[PBEsol] MnHfF₆ (R-3), with the lattice vectors of MnTiF₆ (remark: without LO-TO splitting): highest phonon wavenumber at q = 0 (without LO–TO splitting) = 628 1/cm
[HSE06] TaW₃Mo₄ (Pmmm), (100) plane strained biaxially by +0.75% (remark: without LO-TO splitting): highest phonon wavenumber at q = 0 (without LO–TO splitting) = 266 1/cm
[HSE06] ordered InP₀.₇₅Sb₀.₂₅ (Pmm2), with the lattice vectors of In₄As₃Sb (remark: without LO-TO splitting): highest phonon wavenumber at q = 0 (without LO–TO splitting) = 295 1/cm
[SG4] TaNb2Co2Mo (Cmmm) (remark: without LO-TO splitting): highest phonon wavenumber at q = 0 (without LO–TO splitting) = 263 1/cm
[r²SCAN] half-Heusler MgPtSb, +1% equibiaxial strain in (110), other strain components zero (remark: without LO-TO splitting): highest phonon wavenumber at q = 0 (without LO–TO splitting) = 232 1/cm
[PBEsol] InGa₂As₃ (Imm2) (remark: without LO-TO splitting): highest phonon wavenumber at q = 0 (without LO–TO splitting) = 258 1/cm
[r²SCAN] Al₃P₂Sb (I-4m2) (remark: without LO-TO splitting): highest phonon wavenumber at q = 0 (without LO–TO splitting) = 422 1/cm
[PBEsol] Y₃C (Immm) (remark: without LO-TO splitting): highest phonon wavenumber at q = 0 (without LO–TO splitting) = 389 1/cm